First-principles data

Formula, Space group, Case, Method, Remark, ¹⁹F isotropic hyperfine interaction A_iso [MHz], Axial component b of the fluorine-19 hyperfine interaction (A∥ = a_iso + 2b) [MHz]
m-hafnium oxide, -, "Fᵢ-F_O pair, charge +1, spin 1/2, on the O site with 3 Hf at a mean 2.08 Å, about C1 symmetry, nucleus: F with 1 O at 2.13 Å, 3 Hf at 2.22 to 2.47 Å and 1 F at 2.29 Å, part of the defect, 2.13 Å from the atom with the most spin", DFT-HSE06, "a lower, rearranged state exists; in a test radical the isotropic part was over 25% off the all-electron value", 316, 150
4H-silicon carbide, "P6₃mc, hexagonal", "F_C, 4H polytype, charge +2, spin 1/2, on the quasi-cubic site of C, about Cs symmetry, nucleus: F with 2 Si at 1.87 to 1.90 Å, part of the defect, 2.5 Å from the atom with the most spin", DFT-HSE06, this charge is never the stable one; in a test radical the isotropic part was over 25% off the all-electron value, 1922, 52.5